Calculated properties

α-cristobalite SiO₂(101) with a surface NH₂ density of 4.9 nm⁻², band of the Si-N stretch of NH bonded to Hf and Si (mixed with the motion of the slab's own bonds; one mode per cell) at the reacting site after the step N-H* + HfCl4 → N-HfCl3* + HCl, 1.6 nm² cell; HSE06-D3(BJ) (remark: not checked against measurements; one of several forms of this termination; the product may have lower forms); IR band intensity per simulation cell (electric field along the surface normal): 200 km/mol